- ZrRuSb (F-43m), Pb substituting for Sb, 1 in 8: HSE06 density of states within about 0.4 eV of the Fermi energy 0.905 states/eV per atom
- BeSe8 (P1), far pair: rev-vdW-DF2 pair interaction energy E_int (negative values indicate attraction) -0.644 eV
- rhombohedral CuFeSb₂O₆ (R3): EV93 (remark: doubtful: a reported test of magnetic order or of stability may not show what is said of it) net magnetic moment μ 0.50 Bohr magnetons per atom
- ZrAuIn (P63mc), (11-20) surface, 9.1 Å film: TM (remark: doubtful: it includes the strain energy of another functional's geometry) surface energy γ 1.81 J m-2